We ran r2SCAN on ordered GaP₀.₅Sb₀.₅ (R3m, rhombohedral) (biaxial ε_∥ = -2.4%, (0001) plane) and found that its ε_zz (z normal to the (0001) plane) is 1.096 %.

When NbRuIrCu (Pmmm, orthorhombic) is calculated with r2SCAN, the average volume per atom is 14.2 Å³ per atom.